Q: What does DFT-r2SCAN give for one impact of a neutral 15 eV He atom on clean W(100) (normal incidence, impact parameters 1.21 Å and 1.58 Å to two topmost W atoms, T = 0 K) (remark: not checked against measurements; one trajectory, not a mean; too near zero to tell its sign)?
A: The E_final − E_initial (relaxed slab + outgoing species at rest vs. untouched slab + free projectile) is -0.11 eV.

Q: What does DFT-r2SCAN give for an In atom (bonded to 5 O; 3.33 Å from the defect) at an O vacancy (charge +2; the missing O was bonded to 3 In; nearest metals In at 2.3 Å, In at 2.6 Å, Ga at 2.9 Å, In at 3.3 Å and Ga at 3.4 Å) in amorphous In-Ga mixed oxide with a molar In-to-Ga ratio of 2:1 (remark: not checked against measurements; a learned potential made the glass; without the cell's charged background, about 0.2 eV higher per unit of positive charge; with the core hole its sign may differ)?
A: The initial-state In 1s binding energy relative to the average for indium in the defect-free film is 0.02 eV and the initial-state In 1s core-level binding energy shift relative to the same atom in the defect-free structure is 0.03 eV.

Task: estimate the rev-vdW-DF2 result for the reaction Ir(Me-amd)(CO)2* → Ir(CH3NC(CH3)NCH2)(CO)2* + H* on Ir(111) precovered with 23.6 B per nm² (1.61 nm² cell, Me-amd: N,N'-dimethylacetamidinate) (remark: this method missed its lab check on clean surfaces' barriers; the surface itself rearranges; the layer rearranges into a higher form than its reference, and a lower one may exist; the search may have missed a lower arrangement of the layer; the barrier may be too low, as DFT didn't follow the whole path).
Answer: reaction barrier measured from the adsorbed reactant 0.88 eV, reverse activation barrier from the separately adsorbed products 3.24 eV and apparent activation energy relative to the gas-phase reactant -2.35 eV

Q: What does DFT-HSE06 give for Be on B's site next to Si on B's site in h-BN (P63/mmc) (at the measured lattice, charge -1, spin 1/2, about C1 symmetry, nucleus: N with 3 B at 1.44 to 1.45 Å, 3.17 Å from the atom with the most spin) (remark: this charge is never the stable one)?
A: The spin-up minus spin-down p occupation in the atom's PAW sphere is 0.029 electrons.

Task: estimate the DFT-r2SCAN result for the Au_Si–Naᵢ complex in diamond cubic Si (Fd-3m) (μ_tot(q = 0) = 0 μB, μ_tot(q = -1) = 1 μB, q = 0 in a metastable atomic configuration) (remark: the spin is unsure).
Answer: mass-weighted atomic displacement between the relaxed 0 and -1 charge states 2.65 amu^½ Å and max. atomic displacement, 0/-1 0.14 Å

Task: estimate the PBE0-D3(BJ)/SMD//B3LYP-D4 result for the aqueous oxidation of the Si-Si bond of Si(SiH3)3-SiH3 (a cluster model of silicon) by ClO⁻ (3 further explicit waters, etchant at 1 mol/L, multistep oxidation) (remark: this method missed its lab check; the change with temperature is unreliable; only the oxidant's O transfer was searched, and its Cl transfer may be much faster).
Answer: log10 of the pseudo-first-order Eyring rate constant per bond in s⁻¹ at 80 °C and 1 mol/L etchant 3.9

Q: What does harmonic transition-state theory on rev-vdW-DF2 give for Co(CO)₄* dissociation to Co(CO)₃* and CO* on Al–Co-terminated CoAl(110) with an adlayer of 14.3 Al atoms nm⁻² (A = 0.91 nm²) (remark: this method missed its lab check on clean surfaces' barriers; the surface itself rearranges; no saddle was found on the path; may be too fast, as any rise to the separated fragments isn't counted)?
A: The decadic logarithm of the forward rate coefficient in s⁻¹ at 200 °C is 8.4, the decadic logarithm of the forward rate coefficient in s⁻¹ at 300 °C is 9.0, the decadic logarithm of the forward rate coefficient in s⁻¹ at 400 °C is 9.4 and the log₁₀ of the surface reaction probability per collision from the gas phase at 300 °C is 0.0.

Q: What does rev-vdW-DF2 give for C(ads) on Rh(211) with an existing CO coverage of 9.4 nm⁻² (A = 1.07 nm²)?
A: The d_min(C–Rh), adsorbate C to surface Rh is 1.96 Å.